| Compound | Space group | System | Theory | Remark | Result |
|---|---|---|---|---|---|
| Ni3IrSe8 | - | nanosheet | r²SCAN | - | mean density of states in a window of roughly ±0.4 eV centred on EF 0.459 states/eV per atom |
| In2ZnCaN2 | Imma | - | GAM | doubtful: the cell and its end members may not have kept one structure | ΔE_mix vs. P4/nmm CaInN and P4/nmm ZnInN 43.14 meV atom⁻¹ |
| ZrHfN2 | Pmmn | neutral point defect V(Hf), relative to the pure elements, supercell of 32 atoms | PET-OMat-S (machine-learned potential) | - | defect formation enthalpy ΔHf 3.91 eV |
| BaLi2P2 | Fmmm | - | HSE | - | computed bandgap energy 0.79 eV |
| KGeVCl6 | P312 | neutral K interstitial, 27-atom cell, from the pure elements | SevenNet-l3i5 (machine-learned potential) | - | defect formation enthalpy ΔHf -2.37 eV |
| HfSn3S6Se2 | C2/m | P substituting for S (next to 3 Sn), 1 in 12 | r2SCAN+D3(BJ)-ATM | - | net spin magnetic moment per cell 1 Bohr magnetons; largest atomic spin magnetic moment 0.433 Bohr magnetons |
| Bi2ZnF8 | C2/m | - | r2SCAN+D3(BJ) | - | volume per atom 14.3 Å^3/atom |
| PbAl11Ru2 | Imm2 | two solute atoms near each other | HSE | - | mean density of states in a window of roughly ±0.4 eV centred on EF 0.289 states/eV per atom |